First-principles data

With r2SCAN+rVV10 shifted to the HSE06 gap, we obtain for C14H8N6Ni2 (C2/c) a refractive index in the long-wavelength limit of 1.89, an ε_∞ of 3.56, an index of refraction at 589 nm of 1.95, a birefringence Δn at long wavelengths of 0.378, a refractive-index anisotropy at 589 nm of 0.427 and an Abbe number (ν_d) of 20.